Simulation summary

Calculations on Si vacancy in CoSi (space group P213) with r2SCAN (remark: this method missed its lab check on diffusion in compounds) yield an E_mig of 1.10 eV and an activation enthalpy of diffusion, ΔH_f + ΔH_m, at stoichiometry and 300 °C of 2.46 eV. Calculations on a pair of neutral P and Hg atoms in vacuum (lowest electronic state found, spin-unrestricted) with scalar-relativistic r2SCAN yield a ⟨S²⟩ at 1.2 Å of 0.76, a ⟨S²⟩ at 1.3 Å of 0.76, a ⟨S²⟩ at 1.4 Å of 0.76, a ⟨S²⟩ at 1.5 Å of 0.76, a ⟨S²⟩ at 1.6 Å of 0.76 and a ⟨S²⟩ at 1.8 Å of 0.76. With PBEsol ΔSCF on r2SCAN+rVV10 geometries, we obtain for a C atom (in C4H8O; bonded to 2 H and 2 C; one of 2 alike) of reacted butanal (turned into C4H9O2 (with OH from the slab, on Ti)) on TiN(111), with a full layer of O in the places of the next N, and H on one O in three (coverage 1.08 per nm²) (remark: its lab check passed, but had no case like this; an idealized termination; other products may be lower; the hole is probably overscreened in this small cell) a binding energy of the C 1s photoemission line (zero at the Fermi level, calibrated using one measured line) of 285.05 eV. Calculations on the reaction SiCl2* → SiCl* + Cl* on Ru(0001) precovered with 15.7 Si per nm² (1.02 nm² cell) with harmonic transition-state theory on r2SCAN+rVV10//rev-vdW-DF2 (remark: the same calculation in rev-vdW-DF2 missed its lab check on clean surfaces' barriers; the layer is metastable) yield a decadic logarithm of the forward rate coefficient in s⁻¹ at 200 °C of 10.5, a decadic logarithm of the forward rate coefficient in s⁻¹ at 300 °C of 10.8, a decadic logarithm of the forward rate coefficient in s⁻¹ at 400 °C of 11.0, a log10 of the reverse reaction rate per site in s⁻¹ at unit coverages and 300 °C of 6.8 and a log10 of the reactive sticking coefficient at 300 °C of 0.0. Calculations on CH3CHCH adsorbed on Al-terminated Al3Ti(110) with RPBE//rev-vdW-DF2 (remark: the same calculation in rev-vdW-DF2 missed its lab check) yield a ΔE_f [CH4(g)/H2(g) reference] of 3.59 eV. Calculations on (111) cleavage through a layer of substitutional As on Cu sites in cubic Cu (space group Fm-3m) (4.52 As per nm² or 1 per 4 primitive cells of the plane, neutral cell, cut between atomic planes 2.06 Å apart) with r2SCAN (remark: not checked against measurements) yield a relaxed work of separation W_sep (both surfaces combined) of 2.22 J m-2. Calculations on Ge_N in w-AlN (net spin 1 μB at charge +4 and 2 μB at charge +3) with DD-r2SCAN + one-dimensional multiphonon theory with HSE06 coupling (remark: one charge is never the lowest (negative U); an unsure charge correction; from an extrapolated curve; the repulsion is overstated; depends on where the coupling is taken; such values missed their lab check badly, and real capture can be far faster) yield a hole trapping cross-section at 300 K, direct multiphonon mechanism, trap charge +3 before capture of 3.1e-22 cm². Calculations on the gas-phase electron–SnBr2I collision process yielding the SnBrI⁺ fragment ion, a neutral Br atom and 2 free electrons with r2SCAN-D4//ωB97X-D3(BJ) (remark: not checked against measurements) yield a thermochemical threshold at 0 K of 10.68 eV. With PBE0-D3(BJ), we obtain for the gas-phase reaction Ir(C5Me5)(chd) + H2 → IrH(chd) + C5Me5H (chd: 1,3-cyclohexadiene) an imaginary frequency of the transition state (absolute value) of 609 cm^-1, a length of the cleaving H-H bond at the saddle point of 1.762 Å, a d_TS(Ir-C), breaking bond of 2.527 Å, an interatomic distance between carbon and hydrogen in the transition state, for the bond that forms of 1.682 Å and an interatomic distance between iridium and hydrogen in the transition state, for the bond that forms of 1.591 Å. With transition-state theory on rev-vdW-DF2//r2SCAN+rVV10, we obtain for the reaction [C4H10O3P]H* + MoO2Cl2 → [C4H10O3P]MoO2Cl* + HCl at a full inhibitor layer of butylphosphonic acid (bound by BuPO3H2 + OH* → PC4H10O3* + H2O; 4.5 per nm²) on hydroxylated ZrO2(-111) in the monoclinic phase, with 4.5 bridging OH/nm² (1.33 nm² cell, gas at 10 Pa) (remark: not checked against measurements; a chelated product may be lower; an unconfirmed saddle; the reference layer relaxed to a lower form; with estimated vibrations) a log10 k_r (reverse reaction, k_r in s⁻¹) at 400 °C of 8.3. With r2SCAN, we obtain for O interstitial in an Pt(111)-electroded amorphous SiO2 stack (3.9 Å inside the electrode from interface 1, 9.9×10¹³ per cm²) (remark: one site in one model) a closest-neighbor bond length of the O atom, to Pt of 1.99 Å and a q_B(O), the net Bader charge of -0.82 e. With r2SCAN+rVV10, we obtain for a neutral Si atom on P's site in bare InP(001)(2×4) mixed-dimer surface (2.77 nm² cell) (remark: a carrier lies partly on the slab's underside) an average Si–host bond length in the topmost atomic layer of 2.61 Å, an avg. Si-host bond length (Si in atomic layer 3) of 2.60 Å, a mean length of the Si atom's bonds to the host (in the fifth atomic layer) of 2.56 Å and a mean length of the Si atom's bonds to the host (in the seventh atomic layer) of 2.54 Å.